Computed values

| Formula | Space group | Case | Method | Seebeck coefficient at 900 K (doping 1e+18 per cm³) [μV/K] | Seebeck coefficient at 900 K (doping 1e+19 per cm³) [μV/K] | Seebeck coefficient at 900 K (doping 1e+20 per cm³) [μV/K] | Seebeck coefficient at 900 K (doping 1e+21 per cm³) [μV/K] |
|---|---|---|---|---|---|---|---|
| SrSeO3 | Pnma | n-type carriers | r2SCAN+SOC | -793 | -595 | -396 | -195 |